DFT results

PBEsol gives a sheet of Sb2OSe2 a workfunction of 4.68 eV.
PBEsol gives the niobium aluminum nitride NbAlN$_{2}$ in P-3m1 (-2.4% biaxial strain parallel to (0001)) a density of states within about 0.2 eV of the Fermi energy of 0.229 states/eV per atom.
r2SCAN+D3(BJ) predicts that the niobium tungsten sulfide NbW$_{3}$S$_{8}$ in Pmm2 has a cell volume per atom of 18.2 Å3/atom.
GW (G₀W₀@PBE) predicts that ordered Ga$_{0.5}$Al$_{0.5}$N in Pmc2$_{1}$ (-3% strain applied along the [010] axis) has a theoretical minimum direct band gap of 4.363 eV.
HSE06 predicts that the cadmium manganese zinc sulfide CdMn$_{2}$ZnS$_{4}$ in Pm (remark: not the ground state) has a net spin moment of 1.25 μB/atom.
PBE predicts that ordered InP$_{0.5}$Sb$_{0.5}$ in C222 has a formation enthalpy of 0.10 eV/atom.
PBEsol predicts that ZrAs in Fm-3m has a density of states within about 0.2 eV of the Fermi energy of 0.492 states/eV per atom and a ⟨v$_{F}$⟩ of 7.452 10⁵ m/s.
LDA gives GaAl2AsSb2 in Imm2 a cell volume per atom of 26.1 Å3/atom.